DFT results

- wurtzite AlN [P6_3mc], Zr–Sc complex (ZrAl–ScAl), charge -1, spin 1, about Cs symmetry, nucleus: Al with 4 N at 1.87 to 1.88 Å, 2.89 Å from the atom with the most spin, mean of 2 alike: DD-PBE0 on HSE06 geometries ²⁷Al nuclear quadrupole coupling constant (NQCC) -3.03 MHz, ∫(ρ↑ − ρ↓) dV over the atom's Voronoi cell 0.057 electrons
- alpha-Al2O3 [R-3c], Os substituting for Al (OsAl), charge -2, spin 1/2, about C1 symmetry, nucleus: Al with 6 O at 1.74 to 2.05 Å, 3.53 Å from the atom with the most spin: r²SCAN on HSE06 geometries (remark: this charge is never the stable one) ²⁷Al nuclear quadrupole coupling constant (NQCC) -10.1 MHz, ∫(ρ↑ − ρ↓) dV over the atom's Voronoi cell 0.002 electrons